Task: estimate the ωB97M-V//ωB97X-D3(BJ) result for the gas-phase dissociation Cu(NH3)⁻ (in loosely held pieces) → Cu⁻ + NH3 (remark: not checked against measurements).
Answer: dissociation energy at 0 K 0.23 eV